[r2SCAN+SOC] Y3GeTe2 (100) surface in Immm, 4.2 Å slab (remark: doubtful: it includes the strain energy of another functional's geometry): surface energy σ = 0.93 J/m2
[DFT-r2SCAN] TaNbCo3Cu in Amm2, tantalum-site tungsten, on 1 of 6 sublattice sites: lattice parameter a = 7.781 Å, b-axis lattice constant = 4.725 Å, unit cell dimension c = 8.224 Å, average distance from the impurity site to the 16 nearest atoms = 2.788 Å, volumetric strain based on volume per atom = -0.299 %
[SCAN+rVV10] TiCr in P63/mmc, chromium-site iron, on 1 of 18 sublattice sites: density of states N(E) averaged over approximately EF ± 0.4 eV = 1.159 states/eV per atom
[DFT-HSE06] La2AsSe in P4/mmm, neutral vacancy on the lanthanum sublattice (next to 2 As and 4 Se), 32-atom host supercell: density of states N(E) averaged over approximately EF ± 0.4 eV = 0.262 states/eV per atom
[DFT-r2SCAN] PtPd6Cu in P4/mmm, copper-site zinc, on 1 of 4 sublattice sites: density of states N(E) averaged over approximately EF ± 0.4 eV = 1.359 states/eV per atom
[DFT-r2SCAN] RhCu2In in I-4m2: lattice parameter a = 3.927 Å, unit cell dimension c = 7.376 Å
[DFT (LDA)] hafnium germanate (HfGeO4) in I41/amd: electron effective mass m* = 0.46 m_0
[DFT-HSE06] CaIrGa3 (100) surface in I4mm, 6.3 Å slab (remark: doubtful: the cell's symmetry or starting geometry may have kept it from a lower structure): WF = 3.89 eV
[HISS] Ga4TeSeS2 in Pm, sheet, thickness 1 layer (remark: doubtful): conduction band minimum below the vacuum level = 3.45 eV
[DFT-HSE06] GdNi4Ge in Cmmm: theoretical Eg = 0.00 eV
[BLYP] Ba2Se3 in Cmc21, neutral Se vacancy (site 3 of 3), 30-atom cell: theoretical maximum gap around the Fermi energy = 1.626 eV, theoretical HOMO-LUMO energy gap ΔEHL = 1.626 eV
[DFT (LDA)] IrRh4Al5 in P4/mmm: density of states N(E) averaged over approximately EF ± 0.2 eV = 0.255 states/eV per atom
[DFT-HSE06] PdAu3 in Pmm2, neutral vacancy on the gold sublattice (site 3 of 3), 32-atom cell, Pd-rich growth conditions (remark: doubtful: it includes the strain energy of another functional's geometry): formation energy = 0.88 eV
[OFR2] Ta2Ir5RuSi4 in I4/mmm: volume per atom = 13.7 A^3/atom
[PET-OMat-S (machine-learned potential)] TaMnRuGa in F-43m, (110) surface, 8.5 Å film: surface energy σ = 2.00 J/m2
[rVV10] tetradymite-type Bi2Te2Se in R-3m, bismuth-site zirconium, on 1 of 14 sublattice sites (remark: doubtful): substitution energy E_sub = -1.53 eV
[r2SCAN+rVV10] TaMo2SnS8 in P-6m2: lattice parameter a = 3.316 Å, unit cell dimension c = 24.58 Å
[MS-PBEl] anti-K2NiF4-type Sr4Sb2O: direction-averaged hole mass mh (harmonic mean) = 0.312 m_0
[r2SCAN+rVV10] CrRh2 in Cmcm: density of states N(E) averaged over approximately EF ± 0.2 eV = 0.839 states/eV per atom
[DFT-r2SCAN] AgHg2BSe4 in I-4: volume per atom = 24.1 A^3/atom
[PET-OMat-S (machine-learned potential)] MgIrCoAl in F-43m: volume per atom = 13.5 A^3/atom
[DFT-PBEsol] Nb5Mo3 in P4/mmm, neutral vacancy on the molybdenum sublattice (site 2 of 2), 32-atom host supercell: density of states N(E) averaged over approximately EF ± 0.4 eV = 0.870 states/eV per atom
[DFT-HSE06] Ru4NiAl5 (101) surface in P4/mmm, 11.7 Å slab: theoretical Eg = 0.00 eV
[DFT-PBEsol] EuMg2Sb2 in P-3m1, Yb substituting for Eu, 1 in 6: substitution energy E_sub = 0.40 eV